Simulation summary

CdSn2Te3 (space group P-3m1), (10-10) surface, 3.9 Å film / WC / surface energy: 0.48 J m⁻²